Computed values

- YZn2Ge2 (Cmcm, No. 63): DFT (r2SCAN) formation energy from the elements -0.40 eV/atom
- Ni3Rh3Pt2 (Pmmm, No. 47): DFT (r2SCAN) formation energy from the elements -0.04 eV/atom